DFT results

PBE predicts that Zr substituting for Ti (site 2 of 2) in WTi3C4 in R-3m (1 in 12) has a substitution energy of 0.50 eV.
PBE+D3(BJ) predicts that the α-cristobalite SiO2(100) surface in P4_12_12 (slab thickness = 10.1 Å) has an ionisation energy of 7.05 eV. In the lab, SiO2 (amorphous) shows an ionisation energy of 9.4 eV.
SevenNet-0 (machine-learned potential) predicts that GdNaSSe in R3m has a min. optical phonon freq. at Γ (imag. as negative) of 92.69 1/cm.
HSE06 gives the In3AsSb2(010) surface in Imm2 (slab thickness = 20.3 Å) an ionisation energy of 4.92 eV.
MACE-MPA-0 (machine-learned potential) gives the Ni2FeMn(100) surface in I-4m2 (slab thickness = 3.6 Å) a surface energy of 1.93 J/m^2.
LDA predicts that a (0001) film of In (about 14 Å thick, with Ge for the outermost In) has a work function φ of 4.61 eV.
r2SCAN gives Ti_Zr in Zr2SnHfO6S2 in Fmm2 (substitution level 1/4) (remark: doubtful: it includes the strain energy of another functional's geometry) a substitution energy of 1.31 eV.
LDA gives B4SbP3 in P-43m a mass per unit volume of 4.221 g/cm3, a mean nearest-neighbour (NN) spacing of 2.001 angstrom, a unit-cell edge length a of 4.664 angstrom, an average distance from Sb to its 4 nearest neighbors of 2.150 angstrom and an average distance from P to its 4 nearest neighbors of 1.980 angstrom.
r2SCAN gives the D022 Al3Ti(100) surface in I4/mmm (slab thickness = 7.6 Å) a work function φ of 4.43 eV.
PBE predicts that the tetragonal BaO2(001) surface in I4/mmm (slab thickness = 10.3 Å) has an EA of 2.11 eV.
SevenNet-0 (machine-learned potential) gives the (10-10) surface of CaAgP in P-62m (12.2 Å film) a surface energy of 0.78 J/m^2.
PBE predicts that the WBaO4(110) surface in I4_1/amd (slab thickness = 8.5 Å) has an ionisation energy of 6.62 eV.